Computed values

GGA-PBEsol run on CuAl2-type Ta2Ni (I4/mcm), substitutional In on the Ta site, 1 out of 16 finished: density of states within about 0.4 eV of the Fermi level = 0.891 states/eV per atom